Computed values

Task: estimate the ωB97M-V//PBE0-D3(BJ) result for the gas-phase reaction AlBr3 + H2O → AlBr2(OH) + HBr (remark: not checked against measurements; the saddle lies below the separated products; the reactants first form a complex; the barrier from the reactants' complex may be much higher).
Answer: activation enthalpy at 298 K (one step, from separated reactants) -13.5 kJ/mol, Gibbs energy of activation at 298 K and 1 bar (one step, from separated reactants) 24 kJ/mol, Gibbs energy of activation at 500 K and 1 bar (one step, from separated reactants) 50 kJ/mol and Gibbs energy of activation at 700 K and 1 bar (one step, from separated reactants) 76 kJ/mol

Task: estimate the r2SCAN+rVV10 result for Hf<sub>0.5</sub>Zr<sub>0.5</sub>O<sub>2</sub> (polar orthorhombic Pca2₁) doped with Y on 6.25% of the cation sublattice and charge-balanced by vacancies on 1.56% of O sites ((001) epitaxial film, 0% biaxial strain, alloy modeled by one Hf<sub>15</sub>Zr<sub>15</sub>Y<sub>2</sub>O<sub>63</sub> SQS).
Answer: effective coordination number of O 3.4 and mean bond length of O 2.140 Å

Task: estimate the r²SCAN result for an O atom (bonded to 3 In; 3.52 Å from the defect) at an O vacancy (charge 0; the missing O was bonded to 3 In and 1 Ga; nearest metals In at 2.1 Å, In at 2.1 Å, Ga at 2.2 Å, In at 2.4 Å and In at 2.6 Å) in a-In–Ga–Zn–O with cation ratio In:Ga:Zn = 3:1:1 (remark: such values missed their lab check; a learned potential made the glass; it may ionize in a larger cell).
Answer: quadrupole coupling C_Q of ¹⁷O 5.03 MHz and field-gradient asymmetry η 0.17

Task: estimate the r²SCAN result for an In atom (bonded to 5 O; 3.86 Å from the defect) at an O vacancy holding two H (charge +2; as one H on metal and a hydroxyl; the missing O was bonded to 1 In and 2 Ga; nearest metals Ga at 2.0 Å, In at 2.0 Å, Ga at 2.5 Å, Zn at 3.5 Å and Ga at 3.5 Å) in a-In–Ga–Zn–O with cation ratio In:Ga:Zn = 2:3:1 (remark: not checked against measurements; a learned potential made the glass; without the cell's charged background, about 0.2 eV higher per unit of positive charge; with the core hole its sign may differ).
Answer: initial-state In 1s binding-energy shift (relative to its element's mean in the defect-free film) 0.26 eV and initial-state In 1s binding-energy shift (relative to the same atom without the defect) 0.06 eV